Computed values

- Al,Si-codoped polar orthorhombic (Pca2_1) Hf₀.₅Zr₀.₅O₂ with Al on 6.25% and Si on 3.12% of the cation sites and compensating vacancies on 1.56% of the O sites, fully relaxed Zr₁₅Hf₁₄Al₂SiO₆₃ supercell, one special quasi-random structure: DFT (LDA) (remark: not checked against measurements) orientationally averaged ε_∞ 5.17